Computed values

Task: estimate the DD-PBE0 on HSE06 geometries result for a carbon-on-silicon antisite defect neighboring a carbon-on-silicon antisite defect in beta-CSi (3C polytype, charge +1, spin 1/2, about Cs symmetry, nucleus: Si with 4 C at 1.87 to 1.90 Å, 1.9 Å from the atom with the most spin, mean of 2 alike) (remark: the isotropic part lacks core polarization).
Answer: isotropic ²⁹Si hyperfine coupling a 29.0 MHz and axial ²⁹Si hyperfine coupling b (A∥ = a + 2b) 0.75 MHz